According to DFT-r2SCAN, a (001) slab of GeHfNb [Pnma] has a work function of 4.09 eV.
According to DFT-r2SCAN, a (211) slab of CuLaPd2 [Pnma] has a work function of 3.43 eV.
At the DFT-r2SCAN level, a (1-11) slab of Cu8Li3 [P-1] shows a work function of 3.20 eV.
At the DFT-r2SCAN level, a (112) slab of HfPd5Si [P4/mmm] shows a work function of 4.91 eV.
At the r2SCAN+rVV10 level, a (211) slab of CuPt2Ti [P4/mmm] shows a work function of 4.72 eV.
At the DFT-r2SCAN level, a (110) slab of B2 CoFe [Pm-3m] shows a work function of 4.93 eV.
According to DFT-r2SCAN, the (013) surface of ScReAl [Imma] has a work function of 4.21 eV.
According to r2SCAN+rVV10, a (100) slab of rock-salt AsIn has a work function of 4.73 eV. When AsIn (phase not stated) is measured, the work function is 4.5 eV (2e+17 carriers per cm³, 4 K, electron field emission).
According to DFT-r2SCAN, a (011) slab of AlCoSi [P21/m] (non-spin-polarized) has a work function of 4.41 eV.
According to DFT-r2SCAN, a (311) slab of rock-salt LaO [Fm-3m] has a work function of 2.44 eV.
At the DFT-r2SCAN level, a (01-12) slab of Se2Y3 [R-3m] shows a work function of 2.88 eV.
According to r2SCAN+rVV10, a (103) slab of CaIr2Ti2 [I4/mmm] has a work function of 3.50 eV.
At the DFT-r2SCAN level, the (31-1) surface of Ni5B2 [C2/c] (no spin) shows a work function of 4.74 eV.
At the DFT-r2SCAN level, a (171) slab of La2Sn5 [Cmmm] shows a work function of 3.52 eV.
According to DFT-r2SCAN, a (20-5) slab of Cu3KSb2 [C2/m] has a work function of 3.01 eV.
At the DFT-r2SCAN level, the (211) surface of Ta5W4 [I4/mmm] shows a work function of 4.32 eV.